PBE+U gives NiBa₂Se₃O₉ [P-1, triclinic] a volume of 17 Å³ per atom.
PBE predicts that Ti2PbSi [Pmn21] has a volume of 19 Å³ per atom.
MS2 gives Ti3W2VN6 [Amm2] (at 6 GPa) a density of states within about 0.4 eV of the Fermi level of 0.367 states/eV per atom.
LDA predicts that zirconium silicate (ZrSiO₄) [C2, monoclinic] has a calculated band gap of 4.9 eV. As measured, ZrSiO4 (amorphous) has a band gap of 6.0 eV.
r2SCAN predicts that BiTaSb₂O₁₀ [Pm, monoclinic] (remark: doubtful: it includes the strain energy of another functional's geometry) has a formation energy of -1.6 eV per atom.
HSE06+D3(BJ) predicts that rock-salt MgSe [Fm-3m] has a calculated band gap of 2.7 eV. Experimentally, MgSe (zinc blende, F-43m) has a band gap of 4.05 eV (300 K).
r2SCAN predicts that the strontium lead niobium oxide Sr₂PbNbO₆ [P4mm, tetragonal] has a density of states within about 0.2 eV of the Fermi level of 0.120 states/eV per atom and an energy relative to the P4/mmm structure of -18.38 meV/atom.
PBEsol gives ordered PbZr₀.₅Ti₀.₅O₃ [Pmm2, orthorhombic] (remark: doubtful) a hole mass (harmonic mean over directions) of 0.512 m_e.